compound & space group & system & method & remark & result & experiment \\
\hline
BiSbI5Br & - & sheet & GGA-PBE & doubtful: the cell and its end members may not have kept one structure & energy of mixing from BiSbI6 and BiSbBr6 as such sheets 1.256 meV/atom & - \\
InGaScSb3 & I4mm & Hg substituting for In, 1 in 5 & r2SCAN+rVV10 & - & substitution energy 0.58 eV & - \\
wurtzite gallium arsenide(11-20) slab & No. 186 & film thickness 4.1 Å & r²SCAN & - & ionization energy 5.76 eV & GaAs (F-43m): ionisation energy 5.5 eV (photoemission threshold) \\
RbMoRuAs$_{2}$(1 0 0) slab & No. 119 & film thickness 3.9 Å & GGA-PBE & - & work function 4.07 eV & - \\
Na3As-type lithium phosphide & - & Si-for-P substitution, 1 out of 6 & GGA-PBE & doubtful & substitution energy 2.63 eV & - \\
CrCS & Pmn21 & - & MACE-MPA-0 (machine-learned potential) & doubtful: it relaxed to a cell whose proportions differ from the given one's by over 8% & bulk modulus 70 GPa & - \\
Ti$_{4}$NbN$_{5}$ & No. 87 & - & GGA-PBE & - & volume 9.8 Å³/atom & - \\
Cd$_{2}$SnGeO$_{6}$ & No. 146 & Bi-for-Ge substitution, 1 out of 4 & GGA-PBE & doubtful & theoretical widest gap near the Fermi level 0.876 eV & - \\